DFT results

Cd5(AsO4)3Cl (P63/m); r2SCAN; average atomic basin volume of cadmium from Bader analysis: 14.5 Å3; average atomic basin volume of arsenic from Bader analysis: 7.8 Å3; average atomic basin volume of oxygen from Bader analysis: 13.9 Å3; average atomic basin volume of chlorine from Bader analysis: 25.7 Å3
Mg5Ir6Si (Immm); r2SCAN; average atomic basin volume of magnesium from Bader analysis: 4.7 Å3; average atomic basin volume of iridium from Bader analysis: 23.1 Å3; average atomic basin volume of silicon from Bader analysis: 9.2 Å3